DFT results

At the r2SCAN+rVV10 level, K3Zn2TaTe6 (potassium zinc tantalum telluride) in I4/mcm shows a heat of formation of -0.7 eV per atom.
According to DFT-r2SCAN, LiMnSc3HfTe8 in R3m has a heat of formation of -1.2 eV per atom.
According to DFT-PBEsol, Ir3AlSi3 in P41 has a heat of formation of -0.7 eV per atom.
At the DFT-r2SCAN level, BeGa2SiAs4 in I-4 shows a heat of formation of -0.4 eV per atom.
At the DFT-r2SCAN level, TaNbBC in Cmcm shows a heat of formation of -0.7 eV per atom.
At the DFT-r2SCAN level, Ca2NiSn6 intermetallic in Fm-3m shows a heat of formation of -0.3 eV per atom.
According to DFT-r2SCAN, NaAg16Hg6TcSi8O32 in C2 has a heat of formation of -1.3 eV per atom.
At the DFT-HSE06 level, Zn2PdO3 (zinc palladium oxide) in P42/mmc shows a heat of formation of -1.2 eV per atom.
At the revTPSS level, Nb3Ir intermetallic in Pm-3n shows a heat of formation of -0.4 eV per atom.
At the DFT-r2SCAN level, Hf3S4 (hafnium sulfide) in P63/mmc shows a heat of formation of -1.6 eV per atom.
At the DFT-r2SCAN level, SrSnS2 (strontium tin sulfide) in R-3m shows a heat of formation of -1.4 eV per atom.
At the r2SCANh level, BaLu2Hf4S12 (barium lutetium hafnium sulfide) in C2/m shows a heat of formation of -2.1 eV per atom.
At the DFT-r2SCAN level, Pt3PbGe2 (platinum lead germanide) in Cmcm shows a heat of formation of -0.4 eV per atom.
At the r2SCAN+rVV10 level, CsIr4Al3Ge (cesium iridium aluminum germanide) in P4/nmm shows a heat of formation of -0.8 eV per atom.
According to DFT-r2SCAN, Ac3MnSi5 in Fdd2 has a heat of formation of -0.6 eV per atom.
According to DFT-r2SCAN, HfO2 in Pbca has a heat of formation of -3.8 eV per atom. When HfO2 (phase not stated) is measured, the formation enthalpy is -271.1 kcal/mol (298 K).
At the r2SCAN+U+rVV10 level, Cr4O5F2 in P-1 shows a heat of formation of -2.5 eV per atom.
According to DFT-r2SCAN, Ag8As (silver arsenide) in I4/mmm has a heat of formation of 0.0 eV per atom.
According to r2SCAN+D4, La5Pt2Bi3Sb2 in P-3m1 has a heat of formation of -1.3 eV per atom.
According to HSE06+D3, CsKBaO2 in P212121 has a heat of formation of -1.7 eV per atom.
At the r2SCAN+rVV10 level, CsRbSiTe3 in P2/m shows a heat of formation of -0.8 eV per atom.
At the DFT-r2SCAN level, Fe7AlB6 in P-1 shows a heat of formation of -0.3 eV per atom.
At the r2SCAN+U level, Cs8TaMo3O16 (cesium tantalum molybdenum oxide) in P-1 shows a heat of formation of -2.2 eV per atom.
At the DFT-r2SCAN level, AuW2N3 in P-6m2 shows a heat of formation of -0.3 eV per atom.